Computed values

Formula, Symmetry, System, Functional, Result
tetragonal AuSr8As5, I-4, Mössbauer signal from 197Au nuclei, r2SCAN+rVV10, gold quadrupole splitting Δ -0.25 mm/s; Vzz(Au) -2.35 ×10²¹ V/m²; ηQ(Au) 0.00
hexagonal Ir3Ta, P63/mmc, -, r2SCAN, Vzz(Ir) -11.8 ×10²¹ V/m²; ηQ(Ir) 0.48
tetragonal Al4PtPd3La2, P-4m2, -, r2SCAN, Vzz(Pt) 7.19 ×10²¹ V/m²; ηQ(Pt) 0.00
monoclinic Pt5Ge2, C2/c, -, r2SCAN, lowest plasmon energy 20.51 eV